Calculated properties

Compound	Symmetry	System	Functional	Remark	Result	lab value
chalcopyrite CuGaTe2	-	-	PET-OMAD-S+D3(BJ) (machine-learned potential)	-	volume 25.9 Å^3/atom	-
YbGa2P2	P-3m1	-	MACE-MPA-0 (machine-learned potential)	-	elastic stiffness coefficient c11 62.97 GPa; elastic stiffness coefficient c12 58.15 GPa; elastic stiffness coefficient c13 22.10 GPa; elastic stiffness coefficient c33 102.0 GPa; elastic stiffness coefficient c44 44.25 GPa	-
Ti2Se5S	Pm	-	GAM	doubtful: it includes the strain energy of another functional's geometry	ΔEf -0.46 eV per atom	-
SeO3	Cmcm	at p = 1 GPa	HSE06+BSE	-	binding energy E_bind of the lowest momentum-direct exciton 2.823 eV; lowest optically allowed excitonic transition energy 2.361 eV	-
MoTe2	P21/m	at p = 2 GPa	rev-vdW-DF2	-	DOS within ~0.4 eV of EF 0.387 states/eV per atom	-
GeSi5	C222	(001) in-plane biaxial strain of -1.5%	PBE0	-	calculated bandgap 1.47 eV	-
LiCa2AgCl6	R3	at p = 1.5 GPa	DFT-HSE06	-	calculated smallest direct gap 5.375 eV; median photon energy of the optical transitions 10.91 eV	-
Pt	Fm-3m	-	EAM (force field)	-	K0 281 GPa	bulk modulus 276 GPa (fcc)
MnRh5	Cmmm	-	DFT-PBEsol	-	DOS within ~0.2 eV of EF 1.104 states/eV per atom; spin polarisation near the Fermi level 28.92 %; largest local spin magnetic moment μ_spin 2.670 μ_B	-
LuGa2Al4P7	Imm2	-	CHGNet 0.3.0 (machine-learned potential)	-	volume 21.8 Å^3/atom	-
Ta7Mo	R-3m	+1.2% uniaxial strain along [1-100]	PET-OMat-S (machine-learned potential)	-	volume 18.0 Å^3/atom	-
L12 Fe3Ga	-	-	DFT-r2SCAN	-	ΔEf -0.14 eV per atom	-